With LAK on r2SCAN geometries, we obtain for an In atom (neighbours O at 2.08, 2.09, 2.13, 2.20 and 2.27 Å; nearest metal Zn at 3.11 Å; 2.35 Å from the defect) at an O vacancy (charge +2; the missing O was bonded to 3 In and 1 Zn; nearest metals In at 2.2 Å, In at 2.4 Å, Zn at 2.5 Å, In at 2.5 Å and Zn at 3.1 Å) in InGaZnO4 (amorphous) (remark: such values missed their lab check, which had only other elements; a learned potential made the glass) a ¹¹⁵In nuclear quadrupole coupling constant (C_Q) of 191 MHz and an electric field gradient asymmetry parameter of 0.13.